formula	space group	case	functional	remark	result
monoclinic hafnium oxide	-	Tc replacing Hf, total magnetic moment 0 μB for q = +3 and 1 μB for q = +2	r2SCAN	-	ΔQ in the one-dimensional configuration coordinate diagram (+3/+2) 1.88 amu^½ Å; largest single-atom relaxation between charge states +3 and +2 0.12 angstrom
m-zirconia	-	Re replacing Zr, total magnetic moment 1 μB for q = -4 and 0 μB for q = -5	DD-r2SCAN	one charge is never the lowest (negative U)	ΔQ in the one-dimensional configuration coordinate diagram (-4/-5) 1.90 amu^½ Å; largest single-atom relaxation between charge states -4 and -5 0.12 angstrom
cubic diamond (carbon)	-	Ni on a lattice site, total magnetic moment 1 μB for q = +1 and 2 μB for q = 0	HISS	the spin is unsure	ΔQ in the one-dimensional configuration coordinate diagram (+1/0) 0.94 amu^½ Å; largest single-atom relaxation between charge states +1 and 0 0.10 angstrom
vacant N site close to the coherent, pseudomorphic Al<sub>0.25</sub>Ga<sub>0.75</sub>N/GaN(0001) interface	-	d = 1.6 Å from interface 1 into GaN, (0001) Ga-face of GaN abutting Al<sub>0.25</sub>Ga<sub>0.75</sub>N, NN: 4 Ga	HSE06	one site in one model; this method missed its lab check	ΔQ = (Σ m<sub>i</sub> ΔR_i²)^½ between charge states +3 and +1 7.6 amu^½ Å
c-silicon	-	Mo on a lattice site, total magnetic moment 2 μB for q = 0 and 1 μB for q = -1	r2SCAN	one charge would lose its carrier to a band	ΔQ in the one-dimensional configuration coordinate diagram (0/-1) 0.59 amu^½ Å; largest single-atom relaxation between charge states 0 and -1 0.04 angstrom
beta-Si3N4	P63/m	As on Si's site, net spin 0 μB at charge +1 and 1 μB at charge 0	HISS	one charge is never the lowest (negative U)	ΔQ in the one-dimensional configuration coordinate diagram (+1/0) 2.10 amu^½ Å; largest single-atom relaxation between charge states +1 and 0 0.23 angstrom
α-quartz SiO2	P3221	Nb on Si's site, net spin 2 μB at charge -1 and 1 μB at charge -2	HISS	-	ΔQ in the one-dimensional configuration coordinate diagram (-1/-2) 10.91 amu^½ Å; largest single-atom relaxation between charge states -1 and -2 1.43 angstrom
3C-gallium phosphide	-	Zn replacing Ga complexed with O replacing P, total magnetic moment 0 μB for q = 0 and 1 μB for q = -1	r2SCAN	one charge is never the lowest (negative U)	ΔQ in the one-dimensional configuration coordinate diagram (0/-1) 6.86 amu^½ Å; largest single-atom relaxation between charge states 0 and -1 0.68 angstrom